Computed values

| Crystal | Case | Method | Remark | (0/2-) level's depth below the conduction band minimum [eV] |
|---|---|---|---|---|
| O_i in a-InGaZnO4 (quench rate 3 K/ps) | at a site where it rests at charge 0 as a peroxide ion, with O bonded to Ga at 2.06 Å, In at 2.37 Å, In at 2.44 Å, and O bonded to Ga at 1.86 Å, In at 2.44 Å | r2SCAN | a learned potential made the glass; not checked against measurements, and a related check on crystals missed; the RPA puts such levels lower in energy; one site in one model; includes a lasting rearrangement of the glass | 0.72 |